crystal; space group; system; theory; remark; highest zone-center phonon [cm-1]
Zr2VAl3; R-3m; +1.2% uniaxial strain along [0001]; PET-OMat-S (machine-learned potential); without LO-TO splitting; 443